am-InGaZnO<sub>4</sub>, O atom (bonded to 1 In, 1 Ga and 2 Zn; 3.83 Å from the defect) at interstitial H (charge -1; as H on metal; nearest metals Ga at 1.8 Å, In at 2.0 Å, Zn at 2.3 Å, Ga at 2.9 Å and In at 3.2 Å)
functional: DFT-r2SCAN
remark: such values missed their lab check; a learned potential made the glass; usually not the lowest form at this charge; includes a lasting rearrangement of the glass
C_Q (e²qQ/h) of ¹⁷O: 1.16 MHz
quadrupolar asymmetry: 0.82

amorphous In-Ga-Zn-O (In:Ga:Zn = 1:3:2), O atom (bonded to 2 In and 1 Ga; 3.48 Å from the defect) at interstitial H (charge +1; as a hydroxyl; nearest metals Ga at 2.5 Å, Ga at 2.6 Å, In at 2.9 Å, In at 3.3 Å and Zn at 3.5 Å)
functional: DFT-r2SCAN
remark: such values missed their lab check; a learned potential made the glass
C_Q (e²qQ/h) of ¹⁷O: 3.80 MHz
quadrupolar asymmetry: 0.73

amorphous In-Ga-Zn-O (In:Ga:Zn = 1:1:2), O atom (bonded to 1 In and 2 Ga at 1.83 to 2.11 Å), defect-free, quenched sample 4
functional: DFT-r2SCAN
remark: such values missed their lab check; a learned potential made the glass
C_Q (e²qQ/h) of ¹⁷O: 6.14 MHz
quadrupolar asymmetry: 0.50

amorphous In-Ga oxide (In:Ga = 1:5), O atom (bonded to 1 In and 2 Ga at 1.83 to 2.16 Å), defect-free, quenched sample 1
functional: r²SCAN with semicore states
remark: such values missed their lab check; a learned potential made the glass
C_Q (e²qQ/h) of ¹⁷O: 4.61 MHz

amorphous In-Ga-Zn-O (In:Ga:Zn = 2:1:2), O atom (bonded to 2 Ga and 1 Zn at 1.85 to 1.99 Å), defect-free, quenched sample 3
functional: DFT-r2SCAN
remark: such values missed their lab check; a learned potential made the glass
C_Q (e²qQ/h) of ¹⁷O: 3.78 MHz
quadrupolar asymmetry: 0.42

amorphous In-Ga-Zn-O (In:Ga:Zn = 4:2:3), O atom (bonded to 2 In and 2 Zn at 1.96 to 2.12 Å), defect-free, quenched sample 4
functional: LAK on r²SCAN geometries
remark: such values missed their lab check; a learned potential made the glass
C_Q (e²qQ/h) of ¹⁷O: -1.54 MHz

amorphous In-Ga-Zn-O (In:Ga:Zn = 10:1:1), O atom (bonded to 3 In and 1 Zn; 3.98 Å from the defect) at an O vacancy holding two H (charge 0; as two H on metals; the missing O was bonded to 3 In and 1 Zn; nearest metals In at 2.1 Å, In at 2.2 Å, Zn at 2.3 Å, In at 3.1 Å and In at 3.2 Å)
functional: HSE06 on r²SCAN geometries
remark: such values missed their lab check; a learned potential made the glass; the sign means little, as η is near 1
C_Q (e²qQ/h) of ¹⁷O: -1.56 MHz

am-In<sub>2</sub>O<sub>3</sub>, O atom (bonded to 4 In; 3.83 Å from the defect) at interstitial H (charge -1; as H on metal; nearest metals In at 1.8 Å, In at 2.0 Å, In at 2.2 Å, In at 3.0 Å and In at 3.4 Å)
functional: LAK on r²SCAN geometries
remark: such values missed their lab check; a learned potential made the glass; usually not the lowest form at this charge; includes a lasting rearrangement of the glass
C_Q (e²qQ/h) of ¹⁷O: -2.28 MHz

amorphous In-Ga-Zn-O (In:Ga:Zn = 3:2:1), O atom (bonded to 1 In, 1 Ga and 2 Zn; 2.38 Å from the defect) at interstitial H (charge -1; as H on metal; nearest metals Zn at 1.8 Å, In at 1.9 Å, Ga at 2.9 Å, Zn at 3.1 Å and In at 3.1 Å)
functional: LAK on r²SCAN geometries
remark: such values missed their lab check; a learned potential made the glass; usually not the lowest form at this charge
C_Q (e²qQ/h) of ¹⁷O: -2.96 MHz

amorphous In-Ga-Zn-O (In:Ga:Zn = 3:1:2), O atom (bonded to 1 In, 1 Ga and 1 Zn; 3.88 Å from the defect) at interstitial H (charge -1; as a hydroxyl; nearest metals In at 2.4 Å, In at 2.5 Å, Ga at 2.6 Å, Zn at 2.7 Å and Zn at 2.8 Å)
functional: HSE06 on r²SCAN geometries
remark: such values missed their lab check; a learned potential made the glass; metals trap two of the electrons, and in HSE06 such forms are almost never as stable as charge +1
C_Q (e²qQ/h) of ¹⁷O: 4.86 MHz

amorphous In-Ga-Zn-O (In:Ga:Zn = 2:1:1), O atom (bonded to 3 In and 1 Zn; 3.78 Å from the defect) at interstitial H (charge +1; as a hydroxyl; nearest metals Ga at 2.4 Å, In at 2.5 Å, Zn at 2.6 Å, In at 2.6 Å and Zn at 3.0 Å)
functional: HSE06 on r²SCAN geometries
remark: such values missed their lab check; a learned potential made the glass
C_Q (e²qQ/h) of ¹⁷O: 2.39 MHz

a-In-Zn-O (cation ratio In:Zn = 1:2), O atom (bonded to 4 Zn; 3.41 Å from the defect) at interstitial H (charge +1; as a hydroxyl; nearest metals Zn at 2.4 Å, Zn at 2.6 Å, Zn at 2.6 Å, In at 2.7 Å and In at 2.8 Å)
functional: LAK on r²SCAN geometries
remark: such values missed their lab check; a learned potential made the glass
C_Q (e²qQ/h) of ¹⁷O: 2.95 MHz

am-Ga<sub>2</sub>O<sub>3</sub>, O atom (bonded to 3 Ga; 3.22 Å from the defect) at an O vacancy holding one H (charge -1; as H on metal; the missing O was bonded to 3 Ga; nearest metals Ga at 1.6 Å, Ga at 1.9 Å, Ga at 2.4 Å, Ga at 3.2 Å and Ga at 3.5 Å)
functional: DFT-r2SCAN
remark: such values missed their lab check; a learned potential made the glass; metals trap two of the electrons, and in HSE06 such forms are almost never as stable as charge +1
C_Q (e²qQ/h) of ¹⁷O: 3.14 MHz
quadrupolar asymmetry: 0.09

amorphous In-Ga-Zn-O (In:Ga:Zn = 1:1:4), O atom (bonded to 1 In, 1 Ga and 1 Zn; 2.72 Å from the defect) at interstitial H (charge -1; as H on metal; nearest metals Zn at 1.6 Å, Zn at 1.7 Å, Zn at 2.9 Å, Ga at 3.2 Å and In at 3.5 Å)
functional: LAK on r²SCAN geometries
remark: such values missed their lab check; a learned potential made the glass; usually not the lowest form at this charge; includes a lasting rearrangement of the glass; the sign means little, as η is near 1
C_Q (e²qQ/h) of ¹⁷O: 4.56 MHz

amorphous In-Ga-Zn oxide (In:Ga:Zn = 5:1:3), O atom (bonded to 1 In, 1 Ga and 1 Zn; 2.44 Å from the defect) at interstitial H (charge +1; as a hydroxyl; nearest metals Zn at 2.3 Å, In at 2.6 Å, In at 2.7 Å, In at 2.7 Å and Zn at 3.0 Å)
functional: HSE06 on r²SCAN geometries
remark: such values missed their lab check; a learned potential made the glass
C_Q (e²qQ/h) of ¹⁷O: 4.89 MHz

a-In-Zn-O (cation ratio In:Zn = 1:3), O atom (bonded to 1 In and 2 Zn; to 1 In and 3 Zn without the defect; 2.56 Å from the defect) at interstitial H (charge -1; as a hydroxyl; nearest metals Zn at 2.2 Å, Zn at 2.4 Å, Zn at 2.4 Å, In at 2.6 Å and Zn at 2.7 Å)
functional: DFT-r2SCAN
remark: such values missed their lab check; a learned potential made the glass; it may ionize in a larger cell; metals trap two of the electrons, and in HSE06 such forms are almost never as stable as charge +1; includes a lasting rearrangement of the glass
C_Q (e²qQ/h) of ¹⁷O: 4.09 MHz
quadrupolar asymmetry: 0.27

amorphous Ga-Zn oxide (Ga:Zn = 1:5), O atom (bonded to 1 Ga and 2 Zn at 1.79 to 1.96 Å), defect-free, quenched sample 2
functional: LAK on r²SCAN geometries
remark: such values missed their lab check; a learned potential made the glass
C_Q (e²qQ/h) of ¹⁷O: -4.30 MHz

amorphous In-Ga-Zn-O (In:Ga:Zn = 2:2:1), O atom (bonded to 1 In and 2 Ga at 1.82 to 2.20 Å), defect-free, quenched sample 1
functional: LAK on r²SCAN geometries
remark: such values missed their lab check; a learned potential made the glass
C_Q (e²qQ/h) of ¹⁷O: 5.30 MHz

a-Ga-Zn-O (cation ratio Ga:Zn = 1:1), O atom (bonded to 2 Ga and 1 Zn at 1.79 to 1.95 Å), defect-free, quenched sample 1
functional: DFT-r2SCAN
remark: such values missed their lab check; a learned potential made the glass
C_Q (e²qQ/h) of ¹⁷O: 5.25 MHz
quadrupolar asymmetry: 0.86

amorphous In-Ga-Zn-O (In:Ga:Zn = 4:1:1), O atom (bonded to 3 In; 3.86 Å from the defect) at interstitial H (charge +1; as a hydroxyl; nearest metals Zn at 2.5 Å, In at 2.6 Å, Ga at 2.6 Å, In at 2.7 Å and In at 3.0 Å)
functional: HSE06 on r²SCAN geometries
remark: such values missed their lab check; a learned potential made the glass; the sign means little, as η is near 1
C_Q (e²qQ/h) of ¹⁷O: 5.43 MHz

amorphous In-Ga-Zn-O (In:Ga:Zn = 5:1:6), O atom (neighbours Zn at 1.90 Å (which has 3 O), Zn at 1.90 Å (4 O), In at 2.06 Å (6 O); 3.2 Å from the defect) at an O vacancy holding one H (charge -1; as H on metal; the missing O was bonded to 1 In, 1 Ga and 1 Zn; nearest metals In at 1.7 Å, In at 2.0 Å, In at 2.3 Å, Zn at 2.3 Å and Zn at 3.7 Å)
functional: LAK on r²SCAN geometries
remark: such values missed their lab check; a learned potential made the glass; the structure isn't a minimum in HSE06; metals trap two of the electrons, and in HSE06 such forms are almost never as stable as charge +1
C_Q (e²qQ/h) of ¹⁷O: 4.12 MHz
quadrupolar asymmetry: 0.57

a-In-Zn-O (cation ratio In:Zn = 5:1), O atom (bonded to 3 In and 1 Zn at 2.03 to 2.36 Å), defect-free, quenched sample 1
functional: HSE06 on r²SCAN geometries
remark: such values missed their lab check; a learned potential made the glass
C_Q (e²qQ/h) of ¹⁷O: 2.31 MHz